* Mo_S in freestanding 1L MoS2 (2H phase, biaxial strain ε = +4%): HSE stable charge state at midgap Fermi level 0.00 e, highest thermodynamically stable charge state 0.00 e, most negative thermodynamically stable charge -1 e
* In substituting for W in free-standing monolayer 2H-WS2: r2SCAN+rVV10 stable charge state at midgap Fermi level 0.00 e
* Ni substituting for W in free-standing monolayer 2H-WSe2: dielectric-dependent range-separated hybrid r2SCAN stable charge state at midgap Fermi level 0.00 e, highest thermodynamically stable charge state 1 e, most negative thermodynamically stable charge -2 e
* Te substituting for Se in free-standing monolayer 2H-MoSe2: rev-vdW-DF2 stable charge state at midgap Fermi level 0.00 e
* Sb on Mo's site in free-standing monolayer 2H-MoTe2: dielectric-dependent range-separated hybrid r2SCAN stable charge state at midgap Fermi level 0.00 e, highest thermodynamically stable charge state 1 e, most negative thermodynamically stable charge -1 e
* Bi on N's site in free-standing monolayer h-BN: HSE stable charge state at midgap Fermi level 0.00 e, highest thermodynamically stable charge state 1 e, most negative thermodynamically stable charge -1 e